compound; symmetry; method; result
Fe5Ni2 (107) surface; #139; r²SCAN; work function φ 4.8 eV
FeCo3; #221; r²SCAN; atomic volume 11 A^3/atom
Mg2BN2Br; #166; r²SCAN; magnetization M 0.0 μB per atom
YS2 (112) surface; #14; r²SCAN; surface formation energy 0.6 J m-2
Cs2RuO4; #62; r²SCAN; bulk modulus K 23 GPa
Cu5O2(AsO4)2; P-1; Slack's formula on r²SCAN's elastic constants; lattice thermal conductivity at 300 K from the Slack model 2.7 W m⁻¹ K⁻¹
LaIn2Br5; #62; r²SCAN; atomic volume 33 A^3/atom
γ-Na2BeF4; Pnma; the RPA on formation and cohesion (on r²SCAN's orbitals); "E_coh (RPA) 4.41 eV/atom; RPA-calculated E_form -3.25 eV/atom"